Calculations on KPbF3 (Pm-3m) with PBEsol yield a birefringence n_∥ − n_⊥ relative to the optic axis of 0.000.
Calculations on NiLuLiGe (F-43m, #216) with EV93 yield a birefringence n_∥ − n_⊥ relative to the optic axis of 0.000.